First-principles data

Crystal, Space group, Functional, Frequency of the lowest Γ-point optical mode (negative values denote imaginary frequencies) [cm-1]
ThSbTe, P4/nmm, SevenNet-0 (machine-learned potential), 40.76